Computed values

At the r2SCAN ΔSCF on r2SCAN+rVV10 geometries level, a C atom (in CHF2; bonded to H and 2 F, and to Si of the surface) of reacted CF2 (turned into CHF2 (with H from the slab, on Si)) on H-terminated Si(110) (one H per top-layer Si atom) (coverage 0.80 per nm²) (remark: other products may be lower) shows a C 1s binding energy (referenced to the vacuum level of the adsorbate-free surface, calibrated to one measured line) of 292.90 eV.